Formula  Case  Theory  Remark  Result
solution-phase reaction H₂O₂ + Si(OH)₂(GeH₃)₂ → Si(OH)₂(OOH)(GeH₃) + GeH₄ (solvent: water)  non-ionized species at 1 mol·L⁻¹ in pure water, solvent not modeled explicitly  LC-ωPBE-D3(BJ)/SMD//B3LYP-D4  checked against only a few measurements  reaction Gibbs energy ΔrG at 25 °C -74.7 kJ/mol
Pca2₁ Hf₀.₅Zr₀.₅O₂ with Y on 12.5% and Nb on 12.5% of the cation sites  zero pressure, single Hf₁₂Zr₁₂Y₄Nb₄O₆₄ SQS realization, uniform (no nucleation or domain walls) switching via Pbcm with through-plane O displacement past the cations  r²SCAN+rVV10  -  saddle-point volume per cation site 33.16 Å³; calculated bandgap energy (at the transition state) 3.48 eV
Ti at a Σ = 13 (510)[001] symmetric tilt GB in body-centred cubic Mo  A = 0.76 nm² per solute  r2SCAN meta-GGA  this method missed its lab check  segregation energy at the most stable site, relative to a substitutional site in bulk Mo (negative = favorable segregation) -0.11 eV
gas-phase ion-pair formation e⁻ + TiCp(OMe)3 → TiCp(OMe)2⁺ + OCH3⁻ + e⁻  -  r²SCAN-D4//ωB97X-D3(BJ)  not checked against measurements  thermochemical threshold at 0 K 8.45 eV
gas-phase dissociation HCOOMe → OCH3 + HCO  parent molecule: methyl formate  PBE0-D3(BJ)//ωB97X-D3(BJ)  not checked against measurements  bond strength (BDE, 0 K) 4.14 eV
aqueous [Fe(C6H4O2)(H2O)4]  octahedral, quintet, ligand bound by 2 phenolic O; ligand, in any protonation state: catecholate  B3LYP-D4/C-PCM with no outer waters  -  O-H bond distance (most positive H) 0.971 Å; zero-point energy 476.2 kJ/mol; coordination number of Fe 6
ligand redistribution BBr₃(g) + BH₃(g) → BHBr₂(g) + BH₂Br(g)  -  PW6B95-D3(BJ)//ωB97X-D3(BJ)  not checked against measurements  singlet TS enthalpy at 298 K with respect to the isolated reactants (step 2 of 2) -29.6 kJ/mol
bare (001) surface of C54-TiSi₂  C atom (in C8H21N2Si; bonded to 3 H and C; one of 6 alike) of reacted SiH2(NHtBu)2 (split into C8H21N2Si (on Si and Ti) and H (on Si)), adsorption density 0.64 nm⁻²  r²SCAN+rVV10  the thin slab distorts; the surface is metastable, as it has a lower form; other products may be lower  C–H bond length 1.09 Å; bond length d(C-C) 1.52 Å; height above the topmost non-hydrogen atom of the adsorbate-free surface 3.4 Å
gaseous TaF5(py)  name: pentafluoro(pyridine)tantalum  PBE0-D3(BJ)//ωB97X-D3(BJ)  not checked against measurements  vertical IP 10.69 eV; adiabatic ionization energy 10.26 eV; EA_v 0.89 eV; adiabatic EA 1.42 eV; vertical detachment energy (VDE) of the anion 1.96 eV
amorphous TiO2 with 4.1 OH per nm²  reaction O-[C3H9Si]* + Ti(NMe2)4 → O-Ti(NMe2)3* + [C3H9Si]NMe2 (Ti(NMe2)4 = tetrakis(dimethylamido)titanium) at a full inhibitor layer of (dimethylamino)trimethylsilane (bound by SiMe3(NMe2) + H* → SiC3H9* + C2H7N; 3.4 per nm²), 1.46 nm² cell, gas at 10 Pa  transition-state theory on optB88-vdW//r²SCAN+rVV10  not checked against measurements; an unconfirmed saddle; one patch of a glass that a learned potential made; the separated products may be too high; with estimated vibrations  log10 of net reaction events per site per second at 150 °C, disregarding competing reactions -25.8; log10 of net reaction events per site per second at 250 °C, disregarding competing reactions -22.3; log10 of net reaction events per site per second at 350 °C, disregarding competing reactions -19.9
O on As's site in free-standing monolayer arsenene (buckled honeycomb)  -  r²SCAN+rVV10 + spin-orbit coupling  such values missed their lab check  trap level Et − Ev (+/0) -0.25 eV; trap depth Ec − Et (+/0) 2.05 eV; (+1/0) transition level referenced to vacuum -5.80 eV; trap level Et − Ev (0/−) 1.41 eV; trap depth Ec − Et (0/−) 0.38 eV; (0/-1) transition level referenced to vacuum -4.13 eV
gas-phase dissociative ionization e⁻ + PCl2(NHtBu) → PCl(NHtBu) + Cl⁺ + 2 e⁻  -  ωB97M-V//ωB97X-D3(BJ)  not checked against measurements  thermochemical threshold at 0 K 16.53 eV